Relaxed structures from a DFT study of Mo on Zr's site in ZrO2 (P21/c)

They can include metastable forms and reference structures, such as a clean host or a free molecule. Learned potentials proposed many of the starting structures, and made any amorphous part.

A periodic cell (MoO96Zr47, charge +2), relaxed in HSE06:
144
Lattice="-4.2653 -10.3944 -5.2491 4.2653 -10.3944 5.2491 -11.1837 5.1972 5.2491" pbc="T T T"
Zr -3.354 -10.169 -3.704
O -4.93 -9.045 -2.736
O -4.473 -11.726 -2.505
O -4.459 -6.502 -2.504
O -7.752 -9.487 -1.854
O -2.602 -4.285 -1.856
O -2.583 -14.696 -1.842
O -2.601 -9.495 -1.824
Zr -6.052 -10.619 -1.529
Zr -6.063 -5.412 -1.511
Zr -3.796 -13.216 -1.106
Zr -8.96 -8.021 -1.103
Zr -3.825 -8.022 -1.088
O -2.096 -17.303 -0.793
O -7.258 -12.085 -0.779
O -2.068 -12.111 -0.79
O -12.408 -6.891 -0.78
O -7.262 -6.89 -0.772
O -2.113 -6.883 -0.784
O -0.213 -3.936 -0.178
O -0.225 -19.532 -0.109
O -5.364 -14.328 -0.128
O -0.102 -14.326 -0.088
O -10.543 -9.134 -0.13
O -5.383 -9.136 -0.12
O -0.236 -9.132 -0.112
O -10.532 -3.923 -0.122
O -5.378 -3.931 -0.112
O -4.909 -11.667 0.114
O -10.077 -6.458 0.119
O -4.931 -6.468 0.138
O -3.019 -13.91 0.775
O -8.207 -8.702 0.785
O -3.048 -8.695 0.781
O -13.349 -3.478 0.801
O -8.196 -3.504 0.787
O -3.033 -3.509 0.771
Zr -1.354 -17.973 1.104
Zr -6.485 -12.771 1.097
Zr -1.338 -12.775 1.105
Zr -11.637 -7.579 1.099
Zr -6.503 -7.584 1.107
Zr -1.356 -7.566 1.109
Zr -11.636 -2.373 1.091
Zr -6.497 -2.379 1.099
Zr -1.341 -2.38 1.095
Zr -4.246 -15.376 1.52
Zr -9.403 -10.187 1.518
Zr -4.249 -10.184 1.514
Zr 0.84 -10.149 1.5
Zr -9.402 -4.974 1.518
Zr -4.252 -4.971 1.532
Zr 0.908 -4.984 1.519
Zr -4.255 0.216 1.525
Zr 0.883 -15.408 1.565
O -2.546 -16.504 1.849
O -7.698 -11.292 1.839
O -2.529 -11.295 1.833
O -12.826 -6.084 1.84
O -2.556 -6.101 1.848
O -7.711 -0.889 1.824
O -2.548 -0.912 1.836
O -7.717 -6.122 1.873
O -5.821 -14.265 2.499
O -0.67 -14.251 2.509
O -10.971 -9.06 2.507
O -5.814 -9.066 2.497
O -0.663 -9.062 2.491
O -5.834 -3.869 2.512
O -0.652 -3.866 2.483
O -10.957 -3.845 2.508
O -5.834 1.33 2.498
O -5.367 -16.927 2.74
O -10.514 -11.731 2.75
O -5.361 -11.73 2.737
O -0.191 -11.719 2.738
O -0.218 -6.536 2.747
O -10.536 -1.285 2.742
O -5.385 -1.333 2.748
O -10.496 -6.538 2.753
O -5.376 -6.521 2.798
O -8.651 -14.702 3.422
O -3.489 -14.689 3.405
O -8.647 -9.492 3.425
O -3.482 -9.492 3.401
O 1.683 -9.533 3.352
O -8.645 -4.317 3.42
O -3.48 -4.277 3.401
O -8.72 0.889 3.388
Zr -6.92 -15.81 3.725
Zr -12.075 -10.619 3.724
Zr -6.936 -10.609 3.714
Zr -1.784 -10.623 3.729
Zr -12.084 -5.416 3.722
Zr -6.941 -5.393 3.714
Zr -1.785 -5.415 3.726
Zr -12.118 -0.24 3.737
Zr -6.956 -0.216 3.712
Zr -4.693 -13.211 4.141
Zr -9.837 -8.005 4.117
Zr -4.684 -8.043 4.138
Zr 0.47 -8.024 4.143
Zr -9.849 -2.807 4.147
Zr -9.836 -13.199 4.161
Zr 0.455 -13.204 4.158
Zr -4.688 -2.814 4.154
Zr -9.826 2.405 4.162
O 2.174 -12.082 4.442
O -8.137 -12.093 4.461
O -2.988 -12.094 4.461
O -8.065 -6.964 4.537
O -3.024 -6.861 4.484
O -8.147 -1.707 4.459
O -6.289 -9.103 5.117
O -1.109 -9.13 5.116
O -6.236 -3.98 5.136
O -10.965 -11.666 5.381
O -0.656 -11.664 5.369
O -5.805 -11.648 5.356
O -10.911 -6.467 5.375
O -0.654 -6.474 5.363
O -10.959 -1.28 5.376
O -5.824 -1.276 5.371
O -10.944 3.939 5.375
O -5.933 -6.558 5.505
O -3.922 -8.71 6.011
O 1.233 -8.723 6.006
O -9.062 -3.553 6.014
O -3.927 -3.499 6.044
O -9.081 1.703 6.034
O -8.886 -8.616 6.084
Zr -2.224 -7.574 6.342
Mo -7.41 -7.531 6.371
Zr -7.379 -2.387 6.351
Zr -5.134 -10.166 6.732
Zr -5.117 -4.963 6.807
O -8.495 -6.229 7
O -8.578 -11.261 7.071
O -3.452 -6.116 7.105
O -8.579 -0.919 7.092
O -6.771 -8.886 7.587
O -6.716 -3.871 7.762
O -6.302 -6.531 7.982
Zr -7.793 -5.387 9.029

A periodic cell (MoO96Zr47, charge +1, net moment 1 μB), relaxed in HSE06:
144
Lattice="-4.2653 -10.3944 -5.2491 4.2653 -10.3944 5.2491 -11.1837 5.1972 5.2491" pbc="T T T"
Zr -3.375 -10.178 -3.734
O -4.931 -9.057 -2.767
O -4.471 -11.731 -2.515
O -4.477 -6.522 -2.5
O -2.601 -14.693 -1.837
O -7.749 -9.494 -1.843
O -2.608 -9.49 -1.846
O -2.589 -4.26 -1.85
Zr -6.048 -10.611 -1.529
Zr -6.057 -5.424 -1.522
Zr -3.8 -13.214 -1.093
Zr -8.96 -8.017 -1.099
Zr -3.803 -8.011 -1.101
O -2.113 -17.277 -0.784
O -7.248 -12.09 -0.79
O -2.092 -12.094 -0.786
O -12.414 -6.888 -0.78
O -7.257 -6.895 -0.781
O -2.102 -6.882 -0.781
O -0.308 -19.591 -0.198
O -5.371 -14.334 -0.12
O -0.219 -14.331 -0.12
O -10.532 -9.127 -0.12
O -5.367 -9.128 -0.128
O -0.23 -9.125 -0.121
O -10.535 -3.93 -0.124
O -5.367 -3.928 -0.133
O -0.233 -3.922 -0.12
O -4.915 -11.659 0.118
O -10.075 -6.462 0.12
O -4.924 -6.458 0.128
O -3.04 -13.89 0.788
O -8.194 -8.701 0.781
O -3.03 -8.695 0.785
O -13.399 -3.49 0.773
O -8.192 -3.504 0.779
O -3.032 -3.468 0.752
Zr -1.353 -17.969 1.098
Zr -6.488 -12.771 1.097
Zr -1.341 -12.768 1.097
Zr -11.641 -7.572 1.102
Zr -6.492 -7.575 1.104
Zr -1.333 -7.573 1.098
Zr -11.66 -2.379 1.086
Zr -6.494 -2.377 1.1
Zr -1.325 -2.387 1.124
Zr -4.25 -15.372 1.525
Zr 0.895 -15.377 1.522
Zr -9.399 -10.174 1.522
Zr -4.245 -10.17 1.523
Zr 0.908 -10.176 1.52
Zr -9.402 -4.974 1.523
Zr -4.239 -4.969 1.522
Zr 0.903 -4.981 1.53
Zr -4.252 0.216 1.528
O -2.546 -16.497 1.842
O -7.696 -11.296 1.838
O -2.527 -11.282 1.838
O -12.857 -6.092 1.832
O -2.539 -6.09 1.833
O -7.699 -0.905 1.841
O -2.54 -0.903 1.824
O -7.704 -6.107 1.852
O -5.821 -14.258 2.5
O -0.669 -14.25 2.508
O -10.971 -9.063 2.502
O -5.812 -9.059 2.503
O -0.583 -9.063 2.523
O -10.979 -3.86 2.495
O -5.815 -3.862 2.495
O -0.667 -3.859 2.505
O -5.82 1.333 2.505
O -5.369 -16.923 2.74
O -10.519 -11.743 2.739
O -5.36 -11.726 2.744
O -10.524 -6.53 2.747
O -0.216 -6.531 2.749
O -10.524 -1.328 2.744
O -5.363 -1.331 2.742
O -0.191 -11.722 2.753
O -5.363 -6.522 2.756
O -8.634 -14.684 3.398
O -3.488 -14.69 3.406
O -8.637 -9.484 3.411
O -3.471 -9.48 3.403
O 1.811 -9.505 3.446
O -8.64 -4.289 3.404
O -3.476 -4.282 3.392
O -8.64 0.899 3.415
Zr -6.935 -15.812 3.72
Zr -12.079 -10.613 3.718
Zr -6.943 -10.623 3.722
Zr -1.784 -10.614 3.73
Zr -12.089 -5.407 3.719
Zr -6.937 -5.412 3.726
Zr -1.784 -5.419 3.724
Zr -12.083 -0.215 3.725
Zr -6.934 -0.22 3.727
Zr -9.87 -13.239 4.129
Zr -4.695 -13.214 4.148
Zr 0.429 -13.223 4.13
Zr -9.843 -8.012 4.148
Zr -9.845 -2.814 4.143
Zr -4.689 -2.813 4.144
Zr -4.691 -8.015 4.151
Zr 0.473 -8.003 4.169
Zr -9.835 2.377 4.16
O 2.238 -12.023 4.416
O -8.155 -12.101 4.455
O -2.984 -12.089 4.463
O -8.158 -6.864 4.5
O -2.992 -6.885 4.47
O -8.142 -1.701 4.467
O -6.271 -9.126 5.129
O -1.109 -9.133 5.125
O -6.259 -3.93 5.123
O -10.997 3.96 5.323
O -10.966 -11.68 5.368
O -5.819 -11.661 5.37
O -0.642 -11.664 5.364
O -10.943 -6.45 5.383
O -5.811 -6.469 5.399
O -0.645 -6.477 5.364
O -10.954 -1.26 5.371
O -5.806 -1.264 5.368
O -9.084 -8.68 6.043
O -3.928 -8.707 6.029
O 1.21 -8.69 6.034
O -9.081 -3.51 6.038
O -3.927 -3.504 6.027
O -9.096 1.714 6.039
Zr -7.374 -7.594 6.344
Zr -2.23 -7.58 6.349
Zr -7.378 -2.385 6.347
Zr -5.133 -10.18 6.774
Zr -5.135 -4.963 6.774
O -8.585 -11.287 7.087
O -3.455 -6.12 7.101
O -8.581 -0.901 7.086
O -8.544 -6.071 7.175
O -6.687 -9.037 7.753
O -6.727 -3.893 7.753
O -6.334 -6.478 8.056
Mo -7.85 -5.47 8.966

A periodic cell (MoO96Zr47, net moment 2 μB), relaxed in HSE06:
144
Lattice="-4.2653 -10.3944 -5.2491 4.2653 -10.3944 5.2491 -11.1837 5.1972 5.2491" pbc="T T T"
Zr -3.38 -10.171 -3.737
O -4.938 -9.057 -2.743
O -4.472 -11.723 -2.53
O -4.476 -6.529 -2.501
O -2.604 -14.692 -1.838
O -7.754 -9.494 -1.832
O -2.608 -9.492 -1.843
O -2.603 -4.301 -1.837
Zr -6.049 -10.611 -1.529
Zr -6.044 -5.41 -1.524
Zr -3.809 -13.21 -1.108
Zr -8.957 -8.012 -1.098
Zr -3.805 -8.013 -1.097
O -2.102 -17.286 -0.787
O -7.252 -12.093 -0.787
O -2.098 -12.094 -0.793
O -12.398 -6.899 -0.794
O -7.252 -6.89 -0.783
O -2.097 -6.898 -0.785
O -0.26 -19.541 -0.123
O -5.376 -14.326 -0.126
O -0.225 -14.326 -0.124
O -10.529 -9.128 -0.121
O -5.375 -9.127 -0.12
O -0.228 -9.128 -0.12
O -10.53 -3.931 -0.124
O -5.369 -3.927 -0.121
O -0.228 -3.924 -0.127
O -4.918 -11.657 0.111
O -10.071 -6.46 0.122
O -4.919 -6.459 0.125
O -3.046 -13.888 0.781
O -8.197 -8.694 0.787
O -3.039 -8.695 0.79
O -13.361 -3.494 0.784
O -8.194 -3.504 0.783
O -3.04 -3.483 0.784
Zr -1.343 -17.975 1.099
Zr -6.491 -12.773 1.096
Zr -1.342 -12.772 1.099
Zr -11.645 -7.572 1.098
Zr -6.491 -7.574 1.1
Zr -1.333 -7.577 1.1
Zr -11.648 -2.377 1.092
Zr -6.489 -2.382 1.099
Zr -1.346 -2.355 1.073
Zr -4.245 -15.372 1.522
Zr 0.898 -15.373 1.526
Zr -9.4 -10.173 1.524
Zr -4.25 -10.173 1.525
Zr 0.91 -10.183 1.544
Zr -9.401 -4.976 1.526
Zr -4.245 -4.971 1.524
Zr 0.895 -4.97 1.525
Zr -4.252 0.221 1.527
O -2.539 -16.484 1.837
O -7.694 -11.29 1.837
O -2.542 -11.291 1.837
O -12.85 -6.088 1.826
O -2.539 -6.091 1.831
O -7.696 -0.903 1.841
O -2.551 -0.894 1.845
O -7.702 -6.105 1.851
O -5.817 -14.257 2.499
O -0.665 -14.252 2.501
O -10.971 -9.062 2.501
O -5.817 -9.058 2.505
O -0.629 -9.065 2.51
O -10.972 -3.862 2.5
O -5.82 -3.863 2.506
O -0.669 -3.856 2.498
O -5.821 1.335 2.503
O -5.362 -16.924 2.743
O -10.517 -11.743 2.744
O -5.363 -11.727 2.743
O -0.214 -11.724 2.749
O -10.521 -6.53 2.749
O -5.364 -6.527 2.748
O -0.211 -6.535 2.746
O -10.514 -1.335 2.746
O -5.365 -1.334 2.749
O -8.636 -14.689 3.405
O -3.485 -14.688 3.408
O -8.638 -9.487 3.413
O -3.483 -9.491 3.408
O 1.72 -9.518 3.444
O -8.637 -4.292 3.409
O -3.488 -4.297 3.41
O -8.642 0.898 3.414
Zr -6.934 -15.811 3.719
Zr -12.081 -10.614 3.721
Zr -6.941 -10.619 3.725
Zr -1.785 -10.616 3.729
Zr -12.089 -5.41 3.721
Zr -6.934 -5.415 3.727
Zr -1.778 -5.416 3.719
Zr -12.083 -0.219 3.724
Zr -6.936 -0.22 3.727
Zr -4.693 -13.214 4.148
Zr 0.481 -13.193 4.146
Zr -9.849 2.389 4.143
Zr -9.864 -13.235 4.152
Zr -9.843 -8.011 4.155
Zr -4.691 -8.015 4.15
Zr 0.479 -8.024 4.155
Zr -9.845 -2.82 4.151
Zr -4.691 -2.817 4.153
O -8.147 -12.097 4.459
O -2.991 -12.09 4.464
O 2.171 -12.068 4.458
O -8.153 -6.871 4.495
O -2.985 -6.896 4.459
O -8.14 -1.702 4.47
O -6.265 -9.128 5.129
O -1.111 -9.13 5.124
O -6.263 -3.933 5.137
O -10.973 3.971 5.298
O -10.957 -11.664 5.371
O -5.809 -11.66 5.369
O -0.661 -11.656 5.374
O -10.949 -6.457 5.383
O -5.805 -6.466 5.374
O -0.649 -6.463 5.366
O -10.953 -1.261 5.372
O -5.809 -1.264 5.373
O -9.082 -8.688 6.043
O -3.929 -8.697 6.035
O 1.205 -8.679 6.048
O -9.079 -3.511 6.043
O -3.933 -3.494 6.039
O -9.095 1.718 6.038
Zr -2.222 -7.575 6.344
Zr -7.37 -7.581 6.357
Zr -7.381 -2.382 6.353
Zr -5.131 -10.177 6.775
Zr -5.138 -4.979 6.781
O -8.578 -11.29 7.086
O -3.431 -6.098 7.083
O -8.58 -0.895 7.084
O -8.563 -6.106 7.166
O -6.7 -9.056 7.752
O -6.734 -3.889 7.774
O -6.248 -6.515 7.994
Mo -7.796 -5.417 8.934

A periodic cell (MoO96Zr47, charge +2), relaxed in DD-r2SCAN (20.6% exact exchange):
144
Lattice="-4.2734 -10.3983 -5.2344 4.2734 -10.3983 5.2344 -11.1317 5.1992 5.2344" pbc="T T T"
Zr -3.362 -10.177 -3.694
O -4.936 -9.046 -2.721
O -4.464 -11.731 -2.504
O -4.45 -6.507 -2.501
O -2.602 -14.724 -1.815
O -7.755 -9.511 -1.827
O -2.619 -9.522 -1.798
O -2.618 -4.307 -1.83
Zr -6.039 -10.616 -1.523
Zr -6.05 -5.407 -1.506
Zr -3.792 -13.214 -1.102
Zr -8.941 -8.017 -1.099
Zr -3.82 -8.017 -1.084
O -2.077 -17.33 -0.81
O -7.225 -12.11 -0.794
O -2.048 -12.139 -0.808
O -12.359 -6.919 -0.799
O -7.228 -6.914 -0.788
O -2.092 -6.907 -0.803
O -0.223 -3.938 -0.167
O -0.233 -19.54 -0.102
O -5.358 -14.333 -0.12
O -0.112 -14.329 -0.081
O -10.522 -9.138 -0.122
O -5.377 -9.139 -0.111
O -0.243 -9.137 -0.105
O -10.512 -3.925 -0.115
O -5.372 -3.933 -0.105
O -4.888 -11.666 0.109
O -10.042 -6.457 0.114
O -4.91 -6.466 0.133
O -3.027 -13.889 0.795
O -8.199 -8.68 0.805
O -3.054 -8.673 0.801
O -13.327 -3.452 0.822
O -8.189 -3.48 0.807
O -3.04 -3.486 0.79
Zr -1.344 -17.983 1.102
Zr -6.461 -12.779 1.096
Zr -1.33 -12.783 1.102
Zr -11.6 -7.586 1.097
Zr -6.479 -7.59 1.105
Zr -1.347 -7.573 1.106
Zr -11.599 -2.379 1.088
Zr -6.474 -2.384 1.098
Zr -1.333 -2.385 1.093
Zr -4.231 -15.385 1.517
Zr -9.374 -10.194 1.516
Zr -4.234 -10.19 1.512
Zr 0.844 -10.158 1.498
Zr -9.372 -4.979 1.515
Zr -4.237 -4.977 1.53
Zr 0.908 -4.99 1.517
Zr -4.239 0.212 1.522
Zr 0.887 -15.416 1.558
O -2.516 -16.485 1.824
O -7.654 -11.269 1.817
O -2.499 -11.272 1.808
O -12.767 -6.061 1.814
O -2.525 -6.077 1.822
O -7.667 -0.864 1.8
O -2.518 -0.888 1.813
O -7.673 -6.102 1.851
O -5.805 -14.266 2.5
O -0.665 -14.254 2.508
O -10.939 -9.06 2.508
O -5.798 -9.065 2.502
O -0.658 -9.063 2.492
O -5.816 -3.865 2.512
O -0.65 -3.864 2.485
O -10.926 -3.844 2.507
O -5.816 1.334 2.499
O -5.335 -16.934 2.727
O -10.467 -11.737 2.738
O -5.33 -11.735 2.724
O -0.174 -11.725 2.726
O -10.451 -6.542 2.739
O -0.2 -6.539 2.734
O -10.488 -1.29 2.728
O -5.353 -1.334 2.736
O -5.344 -6.523 2.785
O -8.636 -14.734 3.435
O -3.485 -14.717 3.418
O 1.677 -9.553 3.36
O -8.628 -9.517 3.439
O -3.479 -9.518 3.415
O -8.628 -4.342 3.432
O -3.476 -4.3 3.414
O -8.7 0.867 3.401
Zr -6.887 -15.809 3.715
Zr -12.025 -10.616 3.716
Zr -6.904 -10.605 3.706
Zr -1.765 -10.62 3.719
Zr -12.036 -5.411 3.712
Zr -6.909 -5.39 3.708
Zr -1.764 -5.41 3.716
Zr -12.066 -0.232 3.725
Zr -6.922 -0.209 3.704
Zr -9.795 -13.199 4.15
Zr -4.666 -13.209 4.13
Zr 0.468 -13.203 4.147
Zr -9.796 -8.001 4.108
Zr -4.661 -8.036 4.131
Zr 0.482 -8.02 4.132
Zr -9.807 -2.802 4.135
Zr -4.662 -2.808 4.143
Zr -9.785 2.41 4.152
O -8.079 -12.123 4.427
O -2.947 -12.12 4.429
O 2.199 -12.106 4.413
O -8.09 -1.73 4.427
O -8.013 -6.983 4.512
O -2.983 -6.886 4.452
O -6.271 -9.098 5.12
O -1.095 -9.133 5.109
O -6.208 -3.98 5.128
O -0.628 -11.664 5.35
O -5.762 -11.644 5.335
O -0.625 -6.472 5.343
O -10.906 -11.665 5.361
O -10.852 -6.466 5.355
O -10.9 -1.277 5.355
O -5.78 -1.271 5.351
O -10.886 3.944 5.352
O -5.887 -6.556 5.479
O -3.91 -8.687 6.018
O 1.235 -8.702 6.009
O -9.028 -3.533 6.016
O -3.912 -3.473 6.05
O -9.051 1.729 6.038
O -8.853 -8.599 6.088
Zr -2.192 -7.581 6.325
Zr -7.333 -2.392 6.334
Mo -7.36 -7.539 6.355
Zr -5.097 -10.174 6.718
Zr -5.079 -4.968 6.786
O -8.507 -11.237 7.029
O -8.432 -6.212 6.963
O -3.398 -6.093 7.065
O -8.511 -0.895 7.054
O -6.735 -8.892 7.583
O -6.676 -3.872 7.745
O -6.25 -6.54 7.948
Zr -7.737 -5.386 9.001

A periodic cell (MoO96Zr47, charge +1, net moment 1 μB), relaxed in DD-r2SCAN (20.6% exact exchange):
144
Lattice="-4.2734 -10.3983 -5.2344 4.2734 -10.3983 5.2344 -11.1317 5.1992 5.2344" pbc="T T T"
Zr -3.383 -10.188 -3.723
O -4.937 -9.06 -2.75
O -4.461 -11.739 -2.513
O -4.467 -6.528 -2.498
O -2.619 -14.724 -1.811
O -7.751 -9.522 -1.816
O -2.626 -9.518 -1.819
O -2.604 -4.284 -1.825
Zr -6.037 -10.611 -1.523
Zr -6.045 -5.422 -1.517
Zr -3.796 -13.215 -1.089
Zr -8.941 -8.016 -1.095
Zr -3.799 -8.01 -1.096
O -2.094 -17.308 -0.8
O -7.215 -12.119 -0.804
O -2.073 -12.125 -0.804
O -12.365 -6.917 -0.798
O -7.223 -6.922 -0.798
O -2.084 -6.909 -0.798
O -0.317 -19.602 -0.187
O -5.365 -14.342 -0.112
O -0.229 -14.339 -0.112
O -10.512 -9.134 -0.112
O -5.362 -9.134 -0.12
O -0.238 -9.132 -0.112
O -10.514 -3.935 -0.115
O -5.359 -3.932 -0.124
O -0.241 -3.926 -0.114
O -4.894 -11.662 0.113
O -10.04 -6.463 0.114
O -4.903 -6.459 0.123
O -3.046 -13.873 0.808
O -8.186 -8.683 0.8
O -3.037 -8.676 0.805
O -13.376 -3.469 0.793
O -8.183 -3.484 0.797
O -3.035 -3.452 0.769
Zr -1.344 -17.983 1.095
Zr -6.465 -12.782 1.096
Zr -1.333 -12.78 1.095
Zr -11.603 -7.581 1.1
Zr -6.469 -7.585 1.102
Zr -1.325 -7.583 1.097
Zr -11.623 -2.387 1.084
Zr -6.471 -2.385 1.098
Zr -1.317 -2.393 1.122
Zr -4.234 -15.384 1.523
Zr 0.896 -15.389 1.519
Zr -9.369 -10.185 1.519
Zr -4.23 -10.181 1.521
Zr 0.907 -10.186 1.516
Zr -9.372 -4.983 1.52
Zr -4.224 -4.978 1.519
Zr 0.903 -4.989 1.526
Zr -4.236 0.21 1.526
O -2.515 -16.481 1.817
O -7.652 -11.279 1.815
O -2.496 -11.264 1.814
O -12.797 -6.071 1.807
O -7.66 -6.088 1.828
O -2.509 -6.07 1.81
O -7.654 -0.883 1.817
O -2.511 -0.883 1.803
O -5.803 -14.263 2.501
O -0.665 -14.255 2.509
O -10.939 -9.066 2.502
O -5.795 -9.062 2.504
O -0.581 -9.068 2.523
O -10.947 -3.86 2.496
O -5.798 -3.863 2.496
O -0.664 -3.86 2.506
O -5.803 1.334 2.505
O -5.336 -16.933 2.728
O -10.473 -11.753 2.726
O -5.327 -11.734 2.732
O -0.173 -11.729 2.74
O -10.477 -6.535 2.734
O -5.331 -6.528 2.743
O -0.198 -6.537 2.737
O -10.477 -1.333 2.731
O -5.332 -1.336 2.73
O -8.616 -14.715 3.411
O -3.483 -14.72 3.418
O -8.617 -9.512 3.423
O -3.467 -9.509 3.415
O -8.62 -4.315 3.415
O -3.471 -4.307 3.404
O -8.621 0.873 3.428
O 1.807 -9.525 3.454
Zr -6.9 -15.814 3.711
Zr -12.03 -10.613 3.709
Zr -6.908 -10.623 3.713
Zr -1.764 -10.614 3.72
Zr -12.041 -5.405 3.709
Zr -6.902 -5.41 3.716
Zr -1.764 -5.416 3.716
Zr -12.033 -0.211 3.715
Zr -6.9 -0.217 3.718
Zr -9.828 -13.24 4.12
Zr -4.668 -13.215 4.137
Zr 0.444 -13.223 4.121
Zr -9.803 -8.011 4.137
Zr -4.665 -8.014 4.141
Zr -9.803 -2.811 4.133
Zr -4.663 -2.811 4.135
Zr -9.794 2.382 4.149
Zr 0.485 -8.002 4.158
O -8.1 -12.13 4.425
O -2.943 -12.118 4.431
O 2.26 -12.048 4.389
O -2.951 -6.913 4.438
O -8.085 -1.727 4.436
O -8.103 -6.89 4.47
O -6.242 -9.133 5.122
O -1.094 -9.14 5.118
O -6.231 -3.935 5.118
O -10.908 -11.683 5.348
O -5.776 -11.665 5.35
O -0.613 -11.667 5.345
O -0.616 -6.478 5.345
O -5.763 -1.265 5.348
O -10.939 3.963 5.302
O -10.885 -6.452 5.361
O -5.768 -6.472 5.379
O -10.896 -1.26 5.351
O -9.054 -8.662 6.046
O -3.912 -8.688 6.034
O 1.213 -8.673 6.038
O -9.05 -3.491 6.042
O -3.912 -3.484 6.033
O -9.067 1.739 6.044
Zr -7.33 -7.603 6.328
Zr -2.198 -7.589 6.333
Zr -7.333 -2.393 6.331
Zr -5.095 -10.191 6.756
Zr -5.099 -4.973 6.758
O -8.517 -11.269 7.048
O -8.514 -0.879 7.046
O -8.481 -6.057 7.14
O -3.402 -6.1 7.062
O -6.647 -9.04 7.738
O -6.691 -3.897 7.742
O -6.278 -6.484 8.028
Mo -7.792 -5.469 8.939

A periodic cell (MoO96Zr47, net moment 2 μB), relaxed in DD-r2SCAN (20.6% exact exchange):
144
Lattice="-4.2734 -10.3983 -5.2344 4.2734 -10.3983 5.2344 -11.1317 5.1992 5.2344" pbc="T T T"
Zr -3.387 -10.181 -3.727
O -4.943 -9.06 -2.729
O -4.463 -11.732 -2.527
O -4.467 -6.535 -2.499
O -2.623 -14.723 -1.811
O -7.758 -9.522 -1.805
O -2.627 -9.522 -1.815
O -2.621 -4.327 -1.81
Zr -6.038 -10.612 -1.523
Zr -6.032 -5.408 -1.519
Zr -3.805 -13.211 -1.104
Zr -8.939 -8.012 -1.094
Zr -3.801 -8.013 -1.093
O -2.083 -17.317 -0.804
O -7.218 -12.122 -0.803
O -2.078 -12.125 -0.81
O -12.35 -6.927 -0.811
O -7.219 -6.918 -0.801
O -2.078 -6.926 -0.803
O -0.267 -19.552 -0.119
O -5.37 -14.334 -0.118
O -0.234 -14.335 -0.116
O -10.509 -9.135 -0.113
O -5.369 -9.134 -0.112
O -0.236 -9.135 -0.111
O -10.509 -3.936 -0.116
O -5.364 -3.932 -0.114
O -0.237 -3.93 -0.12
O -4.897 -11.66 0.107
O -10.036 -6.461 0.117
O -4.899 -6.46 0.119
O -3.054 -13.87 0.801
O -8.189 -8.675 0.806
O -3.047 -8.675 0.81
O -13.34 -3.471 0.805
O -8.186 -3.482 0.802
O -3.047 -3.464 0.803
Zr -1.335 -17.989 1.097
Zr -6.468 -12.784 1.095
Zr -1.334 -12.783 1.097
Zr -11.608 -7.581 1.096
Zr -6.468 -7.583 1.098
Zr -1.326 -7.586 1.098
Zr -11.61 -2.385 1.091
Zr -6.466 -2.389 1.097
Zr -1.338 -2.363 1.073
Zr -4.229 -15.384 1.518
Zr 0.899 -15.385 1.523
Zr -9.371 -10.183 1.521
Zr -4.235 -10.183 1.522
Zr 0.91 -10.192 1.542
Zr -9.371 -4.984 1.523
Zr -4.229 -4.98 1.52
Zr 0.896 -4.978 1.522
Zr -4.237 0.214 1.524
O -2.508 -16.468 1.812
O -7.649 -11.272 1.813
O -2.512 -11.271 1.812
O -12.789 -6.066 1.801
O -7.657 -6.085 1.826
O -2.509 -6.071 1.807
O -7.651 -0.881 1.816
O -2.522 -0.873 1.822
O -5.8 -14.262 2.5
O -0.663 -14.256 2.501
O -10.939 -9.064 2.502
O -5.801 -9.061 2.505
O -0.628 -9.068 2.511
O -10.94 -3.862 2.501
O -5.802 -3.864 2.506
O -0.667 -3.857 2.498
O -5.804 1.336 2.504
O -5.33 -16.934 2.73
O -10.47 -11.749 2.731
O -5.332 -11.735 2.73
O -0.197 -11.732 2.737
O -10.474 -6.536 2.736
O -5.332 -6.534 2.735
O -0.194 -6.541 2.733
O -10.468 -1.339 2.733
O -5.333 -1.338 2.736
O -8.616 -14.719 3.419
O -3.481 -14.719 3.42
O -8.619 -9.515 3.425
O -3.48 -9.52 3.421
O -8.618 -4.318 3.42
O -3.483 -4.324 3.422
O -8.623 0.872 3.427
O 1.711 -9.54 3.452
Zr -6.899 -15.813 3.71
Zr -12.033 -10.613 3.712
Zr -6.906 -10.618 3.715
Zr -1.766 -10.616 3.719
Zr -12.04 -5.408 3.712
Zr -6.899 -5.413 3.718
Zr -1.759 -5.414 3.71
Zr -12.034 -0.215 3.715
Zr -6.902 -0.216 3.717
Zr -9.822 -13.234 4.141
Zr -4.666 -13.215 4.137
Zr 0.491 -13.196 4.136
Zr -9.803 -8.01 4.144
Zr -4.665 -8.013 4.14
Zr 0.49 -8.023 4.144
Zr -9.803 -2.817 4.14
Zr -4.664 -2.814 4.143
Zr -9.806 2.393 4.133
O -8.091 -12.126 4.428
O -2.949 -12.121 4.432
O 2.194 -12.095 4.429
O -2.944 -6.923 4.427
O -8.084 -1.728 4.438
O -8.097 -6.897 4.464
O -6.237 -9.135 5.122
O -1.097 -9.137 5.117
O -6.234 -3.937 5.129
O -5.766 -11.663 5.349
O -0.621 -6.465 5.346
O -10.916 3.973 5.282
O -10.899 -11.667 5.351
O -0.632 -11.661 5.354
O -10.891 -6.458 5.363
O -5.762 -6.467 5.355
O -10.895 -1.261 5.352
O -5.765 -1.264 5.353
O -9.051 -8.67 6.047
O -3.914 -8.677 6.04
O -9.047 -3.492 6.045
O -3.917 -3.472 6.044
O -9.065 1.743 6.044
O 1.208 -8.661 6.052
Zr -7.326 -7.591 6.341
Zr -2.191 -7.585 6.328
Zr -7.335 -2.389 6.337
Zr -5.093 -10.188 6.757
Zr -5.1 -4.987 6.763
O -8.51 -11.271 7.047
O -3.378 -6.077 7.044
O -8.513 -0.873 7.044
O -8.498 -6.09 7.13
O -6.66 -9.059 7.737
O -6.691 -3.887 7.758
O -6.194 -6.522 7.968
Mo -7.739 -5.419 8.911
